At the DFT (r2SCAN) level, TmGeO(101̄0) (space group P3̄m1) shows an E_surf of 1.1 J/m2.
At the hybrid DFT (HSE06) level, Ge3P5 (space group C2/m) shows a calculated bandgap energy of 1.2 eV.